{"compound": "rearranged form of amorphous SiO2 with F", "system": "one impact of a neutral 15 eV Ar atom, normally incident, aimed 0.56 Å from F at depth 1.4 Å and 0.92 Å from Si at depth 2.3 Å, substrate temperature 0 K, depths relative to the highest substrate atom, negative above it", "method": "r2SCAN molecular dynamics", "remark": "one trajectory, not a mean; a learned potential made the glass", "distance from the projectile to its nearest atom (at 1.3 fs) [Å]": 3.27, "distance from the projectile to its nearest atom (at 8.9 fs) [Å]": 2.63, "distance from the projectile to its nearest atom (at 16.7 fs) [Å]": 2.03, "distance from the projectile to its nearest atom (at 23.8 fs) [Å]": 1.75, "distance from the projectile to its nearest atom (at 27.8 fs) [Å]": 1.83, "distance from the projectile to its nearest atom (at 47.5 fs) [Å]": 2.10}
{"compound": "C(0001) (graphite)", "system": "one impact of a neutral 42 eV Ar atom, at normal incidence, aiming point 0.1 Å from the center of the largest gap between surface atoms, line of incidence 1.32 and 1.36 Å from two surface C atoms, substrate at 0 K, depths relative to the highest substrate atom, positive into the substrate", "method": "r2SCAN molecular dynamics", "remark": "one trajectory, not a mean", "distance from the projectile to its nearest atom (at 0.9 fs) [Å]": 3.43, "distance from the projectile to its nearest atom (at 5.5 fs) [Å]": 2.85, "distance from the projectile to its nearest atom (at 10.1 fs) [Å]": 2.30, "distance from the projectile to its nearest atom (at 15.2 fs) [Å]": 1.88, "distance from the projectile to its nearest atom (at 17.7 fs) [Å]": 1.79, "distance from the projectile to its nearest atom (at 24.9 fs) [Å]": 1.87}
{"compound": "Pt(111) without adsorbates", "system": "one impact of a neutral 6.8 eV Xe atom, 30° off normal, 0 K slab, initial line of flight 1.24 and 1.32 Å from two Pt atoms of the top layer, depth z positive into the slab from the outermost host atom", "method": "r2SCAN molecular dynamics", "remark": "one trajectory, not a mean", "distance from the projectile to its nearest atom (at 122.3 fs) [Å]": 2.70, "distance from the projectile to its nearest atom (at 152.3 fs) [Å]": 2.76, "distance from the projectile to its nearest atom (at 210.4 fs) [Å]": 3.20, "distance from the projectile to its nearest atom (at 239.1 fs) [Å]": 3.59, "distance from the projectile to its nearest atom (at 267.8 fs) [Å]": 4.02, "distance from the projectile to its nearest atom (at 325.5 fs) [Å]": 4.61}
{"compound": "bare monoclinic HfO2(-111)", "system": "one impact of a neutral 75 eV Ar atom, incident along the normal, aimed at a point 0.1 Å from the highest Hf atom, on a line that passes 1.69 Å from O at the top and 0.10 Å from Hf 0.9 Å below the top, slab at 0 K, depths below the host's highest atom, negative above it", "method": "r2SCAN molecular dynamics", "remark": "the pseudopotentials make the closest collision's repulsion too high; one trajectory, not a mean", "distance from the projectile to its nearest atom (at 20.8 fs) [Å]": 1.33, "distance from the projectile to its nearest atom (at 27.3 fs) [Å]": 2.35, "distance from the projectile to its nearest atom (at 32.6 fs) [Å]": 2.76, "distance from the projectile to its nearest atom (at 37.8 fs) [Å]": 3.16, "distance from the projectile to its nearest atom (at 43 fs) [Å]": 3.60}
{"compound": "Si(100)-(2×1), with one Cl on each dimer atom", "system": "one impact of a neutral 35 eV Ar atom, incident along the normal, aimed at a point 0.1 Å from the highest atom, which is Cl, on a line that passes 0.10 Å from Cl 1.9 Å above the top and 0.67 Å from Si at the top, slab at 0 K, depths below the host's highest atom, negative above it", "method": "r2SCAN molecular dynamics", "remark": "one trajectory, not a mean", "distance from the projectile to its nearest atom (at 1 fs) [Å]": 3.68, "distance from the projectile to its nearest atom (at 6 fs) [Å]": 3.03, "distance from the projectile to its nearest atom (at 11 fs) [Å]": 2.38, "distance from the projectile to its nearest atom (at 16.2 fs) [Å]": 1.78, "distance from the projectile to its nearest atom (at 21.4 fs) [Å]": 1.47, "distance from the projectile to its nearest atom (at 26 fs) [Å]": 1.67}
{"compound": "bare W(100)", "system": "one impact of a neutral 15 eV He atom, incident along the normal, on a line that passes 1.87 Å from W at the top and 1.94 Å from W at the top, slab at 0 K, depths below the host's highest atom, negative above it", "method": "r2SCAN molecular dynamics", "remark": "one trajectory, not a mean", "distance from the projectile to its nearest atom (at 15.4 fs) [Å]": 1.15, "distance from the projectile to its nearest atom (at 18.5 fs) [Å]": 1.62, "distance from the projectile to its nearest atom (at 24.3 fs) [Å]": 1.84, "distance from the projectile to its nearest atom (at 26.9 fs) [Å]": 2.27, "distance from the projectile to its nearest atom (at 29.4 fs) [Å]": 2.78, "distance from the projectile to its nearest atom (at 34.4 fs) [Å]": 3.93}
{"compound": "rearranged form of amorphous Si3N4 with NH2 and NH", "system": "one impact of a neutral 35 eV Ar atom, incident along the normal, aimed at a point 0.1 Å from the middle of the widest gap between the top atoms, on a line that passes 1.87 Å from H 2.1 Å below the top and 0.54 Å from N 3.1 Å below the top, slab at 0 K, depths below the host's highest atom, negative above it", "method": "r2SCAN molecular dynamics", "remark": "one trajectory, not a mean; a learned potential made the glass", "distance from the projectile to its nearest atom (at 42.4 fs) [Å]": 2.26, "distance from the projectile to its nearest atom (at 96.5 fs) [Å]": 1.96, "distance from the projectile to its nearest atom (at 208.5 fs) [Å]": 2.37, "distance from the projectile to its nearest atom (at 254.4 fs) [Å]": 2.20, "distance from the projectile to its nearest atom (at 313.1 fs) [Å]": 2.76}
{"compound": "Cu(111) without adsorbates", "system": "one impact of a neutral 25 eV Ar atom, perpendicular impact on a slab at 0 K, lateral offsets of 1.39 and 1.43 Å from two uppermost Cu atoms, depth positive below the highest host atom and negative above", "method": "r2SCAN molecular dynamics", "remark": "one trajectory, not a mean", "distance from the projectile to its nearest atom (at 36.6 fs) [Å]": 1.70, "distance from the projectile to its nearest atom (at 78.4 fs) [Å]": 2.66, "distance from the projectile to its nearest atom (at 111.6 fs) [Å]": 3.15, "distance from the projectile to its nearest atom (at 140.1 fs) [Å]": 3.44, "distance from the projectile to its nearest atom (at 168.5 fs) [Å]": 3.83, "distance from the projectile to its nearest atom (at 192.2 fs) [Å]": 4.17}
{"compound": "Mo(110) without adsorbates", "system": "one impact of a neutral 5 eV Cl atom, normally incident on a substrate at 0 K, aimed 0.1 Å off the outermost molybdenum atom, along a line 0.10 Å from top-layer molybdenum and 1.47 Å from molybdenum 2.1 Å beneath the top, depths from the outermost substrate atom, negative on the vacuum side", "method": "r2SCAN molecular dynamics", "remark": "one trajectory, not a mean", "distance from the projectile to its nearest atom (at 69.9 fs) [Å]": 3.83, "distance from the projectile to its nearest atom (at 89.8 fs) [Å]": 4.31}